{"compound": "InRuLa2O6", "space_group": "I4/m", "method": "MACE-MPA-0 (machine-learned potential)", "volume per atom [Å3/atom]": 13.4}
{"compound": "molybdenum triselenide", "space_group": "P21/m", "method": "DFT-LDA", "lowest zone-centre optic mode frequency (negative when imaginary) [cm^-1]": 38.42}
{"compound": "PtHfS4", "space_group": "P2/m", "method": "PBE+D3(BJ)", "remark": "doubtful: the k-points may have missed a band edge, or a crossing of bands", "effective mass of electrons [m₀]": 0.41}
{"compound": "Al5W", "space_group": "P6322", "method": "WC", "mean density of states in a window of roughly ±0.4 eV centred on EF [states/eV per atom]": 0.173}
{"compound": "zinc silicon nitride", "space_group": "R3m", "method": "PBE+D3", "remark": "without LO-TO splitting", "maximum zone-center phonon frequency (no LO-TO splitting) [cm^-1]": 1000}
{"compound": "CoTiF6", "space_group": "Fm-3m", "system": "-1.5% biaxial strain in the (001) plane", "method": "MACE-MPA-0 (machine-learned potential)", "remark": "not the ground state", "volume per atom [Å3/atom]": 14.9}
{"compound": "silicon ditelluride", "space_group": "Ibam", "method": "PBE0", "remark": "doubtful: the step to a band edge, which was taken from another method's bands, may not hold here", "calculated bandgap [eV]": 1.01}
{"compound": "SnCoCuPd", "space_group": "Pmm2", "method": "PET-OMat-S (machine-learned potential)", "lowest zone-centre optic mode frequency (negative when imaginary) [cm^-1]": 74.18}
{"compound": "B4P2AsSb", "space_group": "Pmm2", "system": "+1% uniaxial deformation along [001]", "method": "r²SCAN", "lowest zone-centre optic mode frequency (negative when imaginary) [cm^-1]": 140.9}
{"compound": "ordered Ba0.5Sr0.5ZrO3", "space_group": "Pmm2", "system": "-1% uniaxial deformation along [010]", "method": "GGA-PBE", "calculated Eg (direct) [eV]": 3.576}
{"compound": "SnGeO4", "space_group": "Pmn21", "method": "HSEsol", "calculated bandgap [eV]": 2.40}
{"compound": "w-boron nitride", "space_group": "P63mc", "system": "(0001)-plane biaxial strain: +2.4%", "method": "HSE", "calculated bandgap [eV]": 6.80, "observed": "unstrained BN (hexagonal, P63/mmc): band gap 5.9 eV (direct)"}
{"compound": "Cu3MgO4", "space_group": "Amm2", "method": "r²SCAN", "volumetric mass density [g/cm^3]": 4.806, "mean nearest-neighbor separation [angstrom]": 1.937, "a-axis lattice constant [angstrom]": 3.158, "lattice constant b [angstrom]": 7.762, "length of lattice vector c [angstrom]": 7.864, "⟨dNN⟩ (Cu site, 4-fold coordination) [angstrom]": 1.956}
{"compound": "MoSi", "space_group": "P213", "system": "-1.2% biaxial strain in the (110) plane", "method": "GGA-PBE", "mean density of states in a window of roughly ±0.2 eV centred on EF [states/eV per atom]": 0.675, "E_strain [meV/atom]": 5.891, "average in-plane stress (σxx + σyy)/2 (tensile > 0) [GPa]": -5.260}
{"compound": "NbTa2Si6", "space_group": "C222", "system": "applied [100]–[001] shear of +6.75%", "method": "WC", "mean density of states in a window of roughly ±0.2 eV centred on EF [states/eV per atom]": 0.379}
{"compound": "FeRuTi2", "space_group": "P4/mmm", "method": "GGA-PBE", "ΔEf [eV/atom]": -0.58}
{"compound": "BiLiSe2", "space_group": "R3m", "method": "GGA-PBE", "remark": "doubtful: it includes the strain energy of another functional's geometry", "ΔEf [eV/atom]": -0.58}
{"compound": "BeLiAs", "space_group": "P4/nmm", "system": "(110)-plane biaxial strain: +2.25%", "method": "GW (G0W0 from PBE)", "calculated Eg (direct) [eV]": 2.060}
{"compound": "Ge8Se7Te", "space_group": "C2/m", "method": "r²SCAN", "volume per atom [Å3/atom]": 22.7}
{"compound": "ordered In0.5Al0.5As0.5Sb0.5", "space_group": "Pmm2", "system": "+2.4% uniaxial deformation along [001]", "method": "GGA-PBEsol", "volume per atom [Å3/atom]": 28.7}
{"compound": "ordered Ge0.2Si0.8C", "space_group": "R3m", "system": "at p = 1 GPa", "method": "GFN1-xTB (tight binding)", "mean density of states in a window of roughly ±0.2 eV centred on EF [states/eV per atom]": 0.192}
{"compound": "SbGaAsN", "space_group": "I212121", "method": "GGA-PBEsol", "volume per atom [Å3/atom]": 19.5}
{"compound": "Al3BSb4", "space_group": "Cm", "method": "GGA-PBEsol", "calculated bandgap [eV]": 0.00}
{"compound": "GaTlNi4Mn2", "space_group": "R-3m", "method": "GGA-PBEsol", "volumetric mass density [g/cm^3]": 10.13, "mean nearest-neighbor separation [angstrom]": 2.441, "a-axis lattice constant [angstrom]": 4.122, "length of lattice vector c [angstrom]": 20.68, "⟨dNN⟩ (Tl site, 14-fold coordination) [angstrom]": 2.772}